Calculated properties

We ran HSE06 ΔSCF on r²SCAN+rVV10 geometries on a C atom (bonded to 3 H and C; one of 2 alike) of intact adsorbed Mg(EtCp)2 on α-cristobalite SiO2(101) with 4.9 single silanols per nm² (coverage 0.61 per nm²) (remark: its lab check passed, but had no case like this) and found that its C 1s core-electron binding energy (CEBE) from the adsorbate-free substrate's vacuum level on a scale anchored to one measured line is 289.51 eV. When a C atom (bonded to 2 H, N and C; one of 3 alike) of intact adsorbed NEt3 on bare Mo(110) (coverage 0.89 per nm²) is calculated with PBEsol ΔSCF on r²SCAN+rVV10 geometries (remark: its lab check passed, but had no case like this), the C 1s core-level binding energy (CLBE, Fermi-level reference, aligned to one measured peak) is 285.74 eV. We ran r²SCAN ΔSCF on r²SCAN+rVV10 geometries on a C atom (bonded to 2 H, N and C; one of 2 alike) of intact adsorbed trimethyl(pyrrolidino)silane on adsorbate-free Ru (0001) facet (adsorption density 0.99 nm⁻²) (remark: its lab check passed, but had no case like this) and found that its C 1s core-level binding energy (CLBE, Fermi-level reference, aligned to one measured peak) is 285.59 eV. When a C atom (in C6H18HfN3; bonded to 3 H and N; one of 6 alike) of the adsorbed product of the step N-H* + Hf(NMe2)4 → N-Hf(NMe2)3* + HNMe2 on aminated m-HfO2(001) with 3.8 bridging NH2/nm² and 3.8 bridging OH/nm² (adsorption density 0.95 nm⁻²) is calculated with HSE06 ΔSCF on r²SCAN+rVV10 geometries (remark: its lab check passed, but had no case like this; the surface is metastable, as it has a lower form; the product may have lower forms), the C 1s core-electron binding energy (CEBE) from the adsorbate-free substrate's vacuum level on a scale anchored to one measured line is 289.78 eV. When a C atom (in C5H9N2, which has no bond to the surface; bonded to 3 H and N; C-N 1.45 Å) of reacted 1,3-dimethylimidazol-2-ylidene (turned into C5H9N2 (with H from the slab, with no bond to the surface)) on silicon (100) surface (2×1) whose dimers each carry one hydrogen atom and one OH group, with all the groups on the same side of the row (adsorption density 0.85 nm⁻²) is calculated with PBEsol ΔSCF on r²SCAN+rVV10 geometries (remark: other products may be lower), the C 1s core-electron binding energy (CEBE) from the adsorbate-free substrate's vacuum level on a scale anchored to one measured line is 292.11 eV. We ran r²SCAN ΔSCF on r²SCAN+rVV10 geometries on a C atom (bonded to H and 2 C) of intact adsorbed thiophene on clean α-Al2O3(0001) surface (adsorption density 0.73 nm⁻²) (remark: its lab check passed, but had no case like this) and found that its C 1s core-electron binding energy (CEBE) from the adsorbate-free substrate's vacuum level on a scale anchored to one measured line is 290.56 eV. When a C atom (in C5MoO5; bonded to O and Mo, and to Co of the surface) of reacted Mo(CO)6 (split into C5MoO5 (on Co) and CO (on Co)) on adsorbate-free Co (0001) facet (adsorption density 1.19 nm⁻²) is calculated with PBEsol ΔSCF on r²SCAN+rVV10 geometries (remark: its lab check passed, but had no case like this; other products may be lower), the C 1s core-level binding energy (CLBE, Fermi-level reference, aligned to one measured peak) is 285.67 eV. When a C atom (bonded to H, 2 C and Ru; one of 3 alike) of intact adsorbed (2,4-dimethylpentadienyl)(ethylcyclopentadienyl)ruthenium on adsorbate-free W (110) facet (adsorption density 0.88 nm⁻²) is calculated with PBEsol ΔSCF on r²SCAN+rVV10 geometries (remark: its lab check passed, but had no case like this; partly dissociated, with a bond stretched by over 18%), the C 1s core-level binding energy (CLBE, Fermi-level reference, aligned to one measured peak) is 284.75 eV. We ran PBEsol ΔSCF on r²SCAN+rVV10 geometries on a C atom (in C2H5; bonded to 3 H and C; one of 2 alike) of reacted GaEt3 (split into C2H5Ga (on Ir and O), C2H5 (on O) and C2H5 (on Ir)) on Ir(111)-(2×2) with 0.25 ML of O in fcc sites (adsorption density 0.98 nm⁻²) (remark: its lab check passed, but had no case like this; other products may be lower) and found that its C 1s core-level binding energy (CLBE, Fermi-level reference, aligned to one measured peak) is 283.52 eV.